Computed values

O2 on Rh(111) at zero precoverage by r²SCAN (free layers: 2, k points: 12, layers: 4) -> ΔE‡(O2 dissociation) 0.00 eV, reaction energy for dissociative O2 adsorption -4.18 eV
O2 on +2%-strained Ru(0001) at an oxygen coverage of 1/4 ML by r²SCAN (free layers: 2, k points: 12, layers: 4) -> ΔE‡(O2 dissociation) 0.00 eV, reaction energy for dissociative O2 adsorption -4.60 eV, surface work function φ prior to O2 adsorption 5.14 eV